tetragonal PdNi₂Zn in P4/mmm (on the lattice of PdNi2Al) was studied in PBEsol+DMFT, where its largest lasting moment of a d shell in the paramagnet equals 0.396 μB, its largest instantaneous moment of a d shell equals 0.997 μB and its mass enhancement of the quasiparticles equals 2.559.

Within PBEsol+DMFT, MoPt2Se4Te2 in Cm is found to have a largest lasting moment of a d shell in the paramagnet of 0.648 μB, a largest instantaneous moment of a d shell of 1.887 μB and a mass enhancement of the quasiparticles of 1.391.

Within PBEsol+DMFT, CrSb2O6 in P42/mnm is found to have a largest lasting moment of a d shell in the paramagnet of 2.948 μB and a largest instantaneous moment of a d shell of 3.087 μB.

Y2MnNi4As3 in P-4m2 (on the lattice of Y2MnNi4P3) was studied in PBEsol+DMFT, where its largest lasting moment of a d shell in the paramagnet equals 3.194 μB and its largest instantaneous moment of a d shell equals 3.412 μB.

Within PBEsol+DMFT, orthorhombic lanthanum ferrite in Imma (-1.6% biaxial strain in the (001) plane) is found to have a largest lasting moment of a d shell in the paramagnet of 4.622 μB and a largest instantaneous moment of a d shell of 4.656 μB.

orthorhombic TaNb₂Cr₂N₅ in Imm2 (at 15 GPa) was studied in PBEsol+DMFT, where its largest lasting moment of a d shell in the paramagnet equals 2.335 μB and its largest instantaneous moment of a d shell equals 2.739 μB.

Within PBEsol+DMFT, tetragonal Fe₅B₂Ga in I4/mcm is found to have a largest lasting moment of a d shell in the paramagnet of 1.137 μB, a largest instantaneous moment of a d shell of 2.015 μB and a mass enhancement of the quasiparticles of 2.630.

tetragonal NbW₄ in I4/m was studied in PBEsol+DMFT, where its largest lasting moment of a d shell in the paramagnet equals 0.052 μB, its largest instantaneous moment of a d shell equals 1.698 μB and its mass enhancement of the quasiparticles equals 1.015.